- V5Ta [P-62m]: HSE06 (remark: doubtful: it includes the strain energy of another functional's geometry) enthalpy of formation 0.3 eV atom⁻¹